Simulation summary

| compound | space group | method | volume [Å^3/atom] |
|---|---|---|---|
| Al₃RhIrMo₃ | P3m1 | BLYP | 17 |
| BiCa₄Te₂Br | I4/mmm | HSE06 | 32 |